First-principles data

* Ga₃PSb₂ in Pmm2, orthorhombic: PBEsol wavenumber of the lowest-lying optical phonon at the Brillouin zone centre (negative if imaginary) 44.80 cm^-1, lattice thermal conductivity (κxx + κyy + κzz)/3 at 300 K 13.21 W/m·K, isotopically pure lattice thermal conductivity κ_pure at 300 K, averaged over x, y and z 13.44 W/m·K
* As₄BeGe₂Hg in I4̄2m, tetragonal: PBEsol wavenumber of the lowest-lying optical phonon at the Brillouin zone centre (negative if imaginary) 48.46 cm^-1
* AlCdSbSe in R3m, rhombohedral, (0001) plane strained biaxially by -2%: PBEsol wavenumber of the lowest-lying optical phonon at the Brillouin zone centre (negative if imaginary) 40.07 cm^-1
* S₂Se₄Ti₂Zr in C2, monoclinic: rVV10 wavenumber of the lowest-lying optical phonon at the Brillouin zone centre (negative if imaginary) 72.76 cm^-1